First-principles data

| Crystal | Space group | Case | Method | Remark | Result |
|---|---|---|---|---|---|
| Na3Sr3La3O2F16 | P1 | far pair | MS1 | doubtful: it includes the strain energy of another functional's geometry | pair association energy (negative favors association) -0.035 eV |
| S5 Te3 Zn8 | Cm | Al_{Zn} defect (site 6 of 8), 6.25% Al | r2SCAN | - | lattice parameter a 27.08 Å; unit-cell parameter b 4.063 Å; length of lattice vector c 6.902 Å; average bond length at the dopant site (4 nearest neighbors) 2.427 Å; volume change per atom 0.856 % |
| plutonium(III) oxysulfide | P-3m1 | - | PBEsol+SOC | - | net magnetization 1.9 Bohr magnetons per atom |
| Pt4Pd3 | Immm | - | PBEsol | - | electronic DOS in a window of about ±0.2 eV centered on the Fermi energy 1.911 states/eV per atom |